crystal, space group, system, theory, long-time μ_loc (DMFT) [Bohr magnetons], highest DMFT-calculated instantaneous local moment along the quantization axis [Bohr magnetons]
CaCuO2, P4/mmm, kelvin: 600, "PBEsol+DMFT at 600 K, paramagnetic", 0.2, 0.79